Simulation summary

Formula & Space group & Method & Mean La Bader volume [Å3] & Mean Rh Bader volume [Å3] & Mean Ir Bader volume [Å3] & Mean Ge Bader volume [Å3] \\
\hline
LaRhIrGe2 & I-4m2 & r2SCAN & 21.0 & 18.3 & 21.2 & 16.5 \\